compound, symmetry, functional, result
Mg4Rh3Au, R-3m, r²SCAN, density of states at the Fermi level with spin-orbit coupling 0.37 per eV per atom
Sr2Ir2In, No. 71, r²SCAN, density of states at the Fermi level with spin-orbit coupling 0.49 per eV per atom
Ti4Pt5Al, No. 123, r²SCAN, density of states at the Fermi level with spin-orbit coupling 0.75 per eV per atom; cohesive energy including spin-orbit coupling 5.70 eV per atom
LaAg2Au2, No. 12, r²SCAN, density of states at the Fermi level with spin-orbit coupling 0.38 per eV per atom